Task: estimate the r²SCAN+rVV10 result for the (11-20) surface of Ga<sub>7</sub>Te<sub>10</sub> [R32].
Answer: semilocal electron affinity 4.08 eV and semilocal ionisation energy 5.23 eV

Q: What does r²SCAN+rVV10 give for the (010) surface of AgCdGaTe3 [Cm]?
A: The semilocal electron affinity is 4.44 eV and the semilocal ionisation energy is 4.83 eV.

Task: estimate the r2SCAN result for the (10-2) surface of rubidium orthoborate [P2<sub>1</sub>/c].
Answer: semilocal electron affinity -0.60 eV and semilocal ionisation energy 2.61 eV

Q: What does r²SCAN+rVV10 give for the (10-12) surface of Sr<sub>3</sub>Al<sub>3</sub>TaSi<sub>2</sub>O<sub>14</sub> [P321] (remark: a learned potential puts a cut that couldn't be used 0.46 J/m² lower)?
A: The semilocal electron affinity is 1.15 eV and the semilocal ionisation energy is 6.44 eV.

Q: What does r²SCAN+rVV10 give for the (100) surface of NaLi2SF [I4/mcm]?
A: The semilocal electron affinity is 0.01 eV and the semilocal ionisation energy is 4.30 eV.

Task: estimate the r²SCAN+rVV10 result for the (010) surface of LaBi<sub>5</sub>O<sub>9</sub> [Cm] (remark: a learned potential puts a cut that couldn't be used 0.21 J/m² lower; the crystal distorts in a learned potential).
Answer: semilocal electron affinity 3.12 eV and semilocal ionisation energy 4.62 eV

Q: What does r²SCAN+rVV10 give for the (010) surface of AlGeAsO<sub>6</sub> [Pmn2<sub>1</sub>]?
A: The semilocal electron affinity is 6.17 eV and the semilocal ionisation energy is 8.27 eV.

Task: estimate the r²SCAN+rVV10 result for the (010) surface of LiAgF<sub>4</sub> [C2/c].
Answer: semilocal electron affinity 7.36 eV and semilocal ionisation energy 9.07 eV

Q: What does r²SCAN+rVV10 give for the (100) surface of Hg<sub>2</sub>(OH)F<sub>3</sub>·H<sub>2</sub>O [P2<sub>1</sub>/m] (remark: from the mean of two faces 0.3 eV apart; about 0.5 eV more on a face of like energy; the crystal distorts in a learned potential)?
A: The semilocal electron affinity is 5.35 eV and the semilocal ionisation energy is 7.40 eV.

Q: What does r²SCAN+rVV10 give for the (010) surface of ordered W<sub>0.6</sub>Mo<sub>0.4</sub>O<sub>3</sub> [Cc]?
A: The semilocal electron affinity is 6.26 eV and the semilocal ionisation energy is 8.92 eV.

Task: estimate the r²SCAN+rVV10 result for the (001) surface of I-Cu2WS4 [I-42m].
Answer: semilocal electron affinity 4.26 eV and semilocal ionisation energy 5.81 eV

Task: estimate the r²SCAN+rVV10 result for RaTiN₂ (010) [Cmce, #64] (remark: the crystal distorts in a learned potential).
Answer: semilocal electron affinity -0.14 eV and semilocal ionisation energy 1.75 eV

Q: What does r²SCAN+rVV10 give for the (100) surface of Cs<sub>2</sub>Rb<sub>3</sub>Na<sub>2</sub>Ag<sub>8</sub>V<sub>5</sub>O<sub>20</sub> [I222]?
A: The semilocal electron affinity is 3.47 eV and the semilocal ionisation energy is 5.42 eV.

Q: What does r²SCAN+rVV10 give for the (110) surface of Zn<sub>3</sub>BeSe<sub>4</sub> [P-43m]?
A: The semilocal electron affinity is 3.53 eV and the semilocal ionisation energy is 6.02 eV.

Task: estimate the r²SCAN+rVV10 result for the (20-1) surface of zinc azide [C2] (remark: a learned potential puts a cut that couldn't be used 0.05 J/m² lower).
Answer: semilocal electron affinity 2.97 eV and semilocal ionisation energy 6.83 eV

Q: What does r²SCAN+rVV10 give for the (10-12) surface of LaAlTeO6 [P-31c]?
A: The semilocal electron affinity is 3.23 eV and the semilocal ionisation energy is 7.75 eV.